layer of adsorbed O atoms on Mo/Si-terminated tetragonal MoSi$_2$(110), surface cell area 1.25 nm² by rev-vdW-DF2 → work function (0.8 per nm²) 4.52 eV, mean Bader charge per adsorbate (0.8 per nm²) -1.51 e, work function (2.4 per nm²) 4.68 eV, mean Bader charge per adsorbate (2.4 per nm²) -1.51 e, work function (5.6 per nm²) 5.02 eV, mean Bader charge per adsorbate (5.6 per nm²) -1.54 e